Within PBE0-D3(BJ)//ωB97X-D3(BJ), gaseous MnS⁺ (quintet, cation of: manganese monosulfide) is found to have an electronic energy difference E(septet) − E(quintet) of 0.31 eV.
gaseous Mo(allyl)⁻ (quintet, anion of: (allyl)molybdenum) was studied in PBE0-D3(BJ)//ωB97X-D3(BJ) (remark: a ground state's spin is unsure), where its electronic energy difference E(septet) − E(quintet) equals 0.34 eV.